Formula & Symmetry & Case & Theory & Remark & Result \\
\hline
wurtzite AlN & P6$_3$mc & calcium on the aluminum site paired with calcium on the aluminum site (CaAl–CaAl), in its lowest form at each charge & hybrid DFT (HSE06) & not checked against measurements & transition level above the valence band top at a hydrostatic volume change of -1.5% (0/-1) 1.002 eV; transition level above the valence band top at a hydrostatic volume change of +1.5% (0/-1) 0.972 eV; transition level above the valence band top at -2% biaxial strain in the (001) plane (0/-1) 1.212 eV; transition level above the valence band top at +2% biaxial strain in the (001) plane (0/-1) 0.730 eV; transition level above the valence band top at -1% strain under uniaxial stress along [100] in the most favourable orientation (0/-1) 1.040 eV; transition level above the valence band top at +1% strain under uniaxial stress along [100] in the most favourable orientation (0/-1) 0.941 eV \\
polar o-phase (Pca21) Hf$_{0.5}$Zr$_{0.5}$O$_2$ (011) film with 8 layers of metal ions and vacuum on both sides & - & polar axis c, Hf and Zr in alternate planes, at -3% biaxial strain, bare & r2SCAN on r2SCAN+rVV10 geometries & not checked against measurements; it may have no barrier to the lower form; only metastable & vacuum level at the polarization's positive face minus that at its negative face -1.43 eV \\
bare Ir(111) & - & ordered monolayer of the thiol C11H22S (R-SH → RS* + ½ H2, R = undec-10-enyl), 4.49 molecules per nm², 2 per cell & r2SCAN+rVV10 on rev-vdW-DF2 geometries & not checked against measurements; a thicker slab probably binds a little more strongly & reaction energy per molecule (from the uncoated surface and the gas, negative if favourable) -2.74 eV \\
short-circuited Mo(110)/wurtzite Al$_{0.67}$Sc$_{0.33}$N(0001)/Mo(110) capacitor & - & 8 cation planes thick, ordered alloy with zigzag chains of the rarer cation, bcc Mo strained to fit the film, single domain, with 1/3 O added for each outermost cation at its top interface, polarized away from the top interface & RPBE on r2SCAN+rVV10 geometries & the same calculation in HSE06 missed its lab check; an interface reacted & electron barrier (interface that the polarization points away from) 1.24 eV; electron barrier (interface that the polarization points toward) 1.25 eV; hole barrier (interface that the polarization points away from) 1.73 eV; hole barrier (interface that the polarization points toward) 1.72 eV \\
the gas-phase dissociative ionization e⁻ + Nb(O)H(OiPr)2 → Nb(O)H(OiPr)⁺ (rearranged) + OiPr + 2 e⁻ & - & - & B2GP-PLYP-D3(BJ)//ωB97X-D3(BJ) & not checked against measurements; a ground state's spin is unsure & thermochemical threshold energy at 0 K 12.65 eV \\
bare α-Al2O3(1-102) & - & O atom (bonded to C, and to Al of the surface; accepting an H bond from O) of intact adsorbed acetylacetone (enol), coverage 0.82 per nm² & HSE06 ΔSCF on r2SCAN+rVV10 geometries & not checked against measurements; at best metastable, as a reacted form is lower & core-level O 1s binding-energy shift (relative to O bonded to C in gaseous Hacac) 1.10 eV \\
fluorinated monoclinic HfO$_2$($\bar{1}$11) surface with 18.3 F atoms per nm² & - & recoil ejection of F from the surface, kick along the outward normal to the F atom, which has 1 F-Hf bond to the surface and is outermost, 1.31 nm² cell at 0 K, one trajectory after a recoil of 7.656 eV & r2SCAN molecular dynamics & - & force pulling the F back (at 6.35 fs) 4.03 eV/Å; force pulling the F back (at 13.81 fs) 3.10 eV/Å; force pulling the F back (at 21.24 fs) 2.25 eV/Å; force pulling the F back (at 31.92 fs) 1.32 eV/Å; force pulling the F back (at 44.6 fs) 0.75 eV/Å; force pulling the F back (at 58.98 fs) 0.40 eV/Å \\
In-Zn-O in the amorphous phase (In:Zn at. ratio 5:1) & - & O atom (neighbours In at 2.08 Å (which has 5 O), In at 2.14 Å (5 O), In at 2.17 Å (5 O); 3.99 Å from the defect) at interstitial H (charge -1; as H on metal; nearest metals In at 1.9 Å, In at 2.0 Å, Zn at 2.7 Å, In at 2.9 Å and In at 3.5 Å) & DFT (r2SCAN) & not checked against measurements; a learned potential made the glass; usually not the lowest form at this charge; includes a lasting rearrangement of the glass; without the cell's charged background, about 0.2 eV higher per unit of positive charge; with the core hole its sign may differ & initial-state O 1s binding-energy shift (relative to its element's mean in the defect-free film) -0.21 eV; initial-state O 1s binding-energy shift (relative to the same atom without the defect) -0.42 eV \\